Computed values

According to ωB97M-V/SMD//B3LYP-D4, the aqueous oxidation of the Si-Si bond of SiH2(OH)-Si(SiH3)2GeH3 (a cluster model of SiGe) by peracetic acid (3 further explicit waters, etchant at 1 mol/L, multistep oxidation) (remark: this method missed its lab check) has an electronic energy of the reactant complex relative to the separated reactants of -42.3 kJ/mol, an electronic energy of the first transition state relative to the separated reactants (Si-O forms and H transfer) of 17.8 kJ/mol, an electronic energy of the intermediate relative to the separated reactants (adduct) of -4.2 kJ/mol, an electronic energy of the second transition state relative to the separated reactants (Si-O forms, Si-Si breaks and O-O breaks) of 8.3 kJ/mol and an electronic energy of the product complex relative to the separated reactants of -555.9 kJ/mol.
At the ωB97M-V/SMD//B3LYP-D4 level, the aqueous oxidation of the Si-H bond of Si-H on the dimer of a nine-atom cage cut from Si(100) and capped with H (a cluster model of silicon) by peracetic acid (3 further explicit waters, etchant at 1 mol/L, one-step oxidation) (remark: this method missed its lab check) shows an electronic energy of the reactant complex relative to the separated reactants of -31.6 kJ/mol and an electronic energy of the product complex relative to the separated reactants of -453.3 kJ/mol.
According to ωB97M-V/SMD//B3LYP-D4, the aqueous cleavage of the Si-N bond of Si(NHSiH3)2(NH2)-NH2 (a cluster model of silicon nitride) by HF with H3O⁺ (3 further explicit waters, etchant at 1 mol/L, its parts already together, associative path) (remark: this method missed its lab check) has an electronic energy of the reactant complex relative to the separated reactants of -101.4 kJ/mol, an electronic energy of the first transition state relative to the separated reactants (Si-F forms and 2 H transfers) of -86.7 kJ/mol, an electronic energy of the first intermediate relative to the separated reactants (adduct) of -144.0 kJ/mol, an electronic energy of the second transition state relative to the separated reactants (2 H transfers) of -138.6 kJ/mol, an electronic energy of the second intermediate relative to the separated reactants (adduct) of -192.1 kJ/mol and an electronic energy of the product complex relative to the separated reactants of -237.0 kJ/mol.
According to ωB97M-V/SMD//B3LYP-D4, HBr-mediated Sn–O bond scission in aqueous Sn(CH3)(OH)2-OSn(OH)2CH3 (a molecular model of a tin-oxo photoresist) (3 further explicit waters, etchant at 1 mol/L, its parts already together, a path on which the metal first binds the new group) (remark: this method missed its lab check; includes the metal's uptake of water; the metal may hold too few waters; forms with a further bridge, which can be much lower, were left out) has an electronic energy of the reactant complex relative to the separated reactants of -100.7 kJ/mol, an electronic energy of the first transition state relative to the separated reactants (Sn-Br forms) of -96.7 kJ/mol, an electronic energy of the intermediate relative to the separated reactants (with the bond whole and a new group other than water on the metal) of -132.1 kJ/mol and an electronic energy of the product complex relative to the separated reactants of -103.3 kJ/mol.
According to ωB97M-V/SMD//B3LYP-D4, Ge–Ge bond scission by OH⁻ in water for the germanium model cluster Ge(GeH3)F2–GeH3 (3 further explicit waters, etchant at 1 mol/L, associative path) (remark: this method missed its lab check) has an electronic energy of the reactant complex relative to the separated reactants of -28.2 kJ/mol, an electronic energy of the first intermediate relative to the separated reactants (adduct) of -114.1 kJ/mol, an electronic energy of the second intermediate relative to the separated reactants (with the bond broken and a new group on the center) of -17.0 kJ/mol, an electronic energy of the third transition state relative to the separated reactants (H transfer) of 18.3 kJ/mol and an electronic energy of the product complex relative to the separated reactants of -120.1 kJ/mol.
At the ωB97M-V/SMD//B3LYP-D4 level, the splitting of the Si(OH)F-Si bond by H2O at a (100)-type edge atom of a water-solvated ten-atom silicon cage with dangling bonds saturated by hydrogen (3 further explicit waters, in pure water, direct path with no adduct) (remark: this method missed its lab check) shows an electronic energy of the reactant complex relative to the separated reactants of -39.5 kJ/mol, an electronic energy of the first transition state relative to the separated reactants (Si-O forms, Si-Si breaks and 2 H transfers) of 26.1 kJ/mol, an electronic energy of the intermediate relative to the separated reactants (with the bond broken and a new group on the center) of 3.8 kJ/mol, an electronic energy of the second transition state relative to the separated reactants (2 H transfers) of 19.3 kJ/mol and an electronic energy of the product complex relative to the separated reactants of -126.1 kJ/mol.
At the ωB97M-V/SMD//B3LYP-D4 level, Si(OSiH3)3-H + H2F3⁻ (Si-H cleavage in water, Si native oxide cluster model) (3 further explicit waters, etchant at 1 mol/L, associative path) (remark: this method missed its lab check) shows an electronic energy of the reactant complex relative to the separated reactants of -34.2 kJ/mol, an electronic energy of the first transition state relative to the separated reactants (Si-F forms and 2 H transfers) of -9.5 kJ/mol, an electronic energy of the first intermediate relative to the separated reactants (adduct) of -38.2 kJ/mol, an electronic energy of the second transition state relative to the separated reactants (Si-F forms and H transfer) of -9.0 kJ/mol, an electronic energy of the second intermediate relative to the separated reactants (adduct) of -36.5 kJ/mol and an electronic energy of the third transition state relative to the separated reactants (Si-H breaks and 3 H transfers) of -4.9 kJ/mol.
At the ωB97M-V/SMD//B3LYP-D4 level, the aqueous cleavage of the Si-Si bond of Si(OH)3-SiH3 (a cluster model of silicon) by F⁻ (no further explicit waters, etchant at 1 mol/L, associative path) (remark: this method missed its lab check; with so few waters the separated reactants lie too high, so the etchant seems too reactive) shows an electronic energy of the reactant complex relative to the separated reactants of -59.3 kJ/mol, an electronic energy of the first transition state relative to the separated reactants (Si-F forms) of -55.0 kJ/mol, an electronic energy of the first intermediate relative to the separated reactants (adduct) of -85.7 kJ/mol, an electronic energy of the second transition state relative to the separated reactants (Si-Si breaks) of -67.0 kJ/mol, an electronic energy of the second intermediate relative to the separated reactants (with the bond broken and a new group on the center) of -74.3 kJ/mol and an electronic energy of the third transition state relative to the separated reactants (H transfer) of -63.0 kJ/mol.